With DFT-r2SCAN, we obtain for Nb7Ni6 (R-3m) a magnetization of 0.069 T and a DOS spin polarization at EF of -21 %.

Calculations on Ag6GeF12 (R-3) with DFT-r2SCAN yield a magnetization of 0.084 T and a DOS spin polarization at EF of -100 %.

Calculations on RbNpS2 (P6_3/mmc) with r²SCAN+rVV10 yield a magnetization of 0.41 T.

With DFT-r2SCAN, we obtain for ScCoGe2 (Pbam) a magnetization of 0.036 T and a DOS spin polarization at EF of 5 %.

Calculations on KNaCe2S4 (Imma) with r²SCAN+rVV10 yield a magnetization of 0.11 T.

Calculations on K2ZnNp3O12 (C2/m) with DFT-r2SCAN yield a magnetization of 0.037 T.

With r²SCAN+rVV10, we obtain for PbEuI4 (C2/m) a magnetization of 0.32 T.

With r²SCAN+U, we obtain for K4NaNp3O8 (R-3m) a magnetization of 0.43 T and a DOS spin polarization at EF of 100 %.

With DFT-r2SCAN, we obtain for Na4Ce3YS8 (R-3m) a magnetization of 0.090 T.

Calculations on YMn4Am3O12 (Pm) with r²SCAN+U yield a magnetization of 0.098 T and a DOS spin polarization at EF of 14 %.

With DFT-r2SCAN, we obtain for La3Zn2 (I4/mmm) a magnetization of 0.042 T and a DOS spin polarization at EF of 17 %.

With DFT-r2SCAN, we obtain for NiIrGa (Cm) a magnetization of 0.18 T and a DOS spin polarization at EF of -16 %.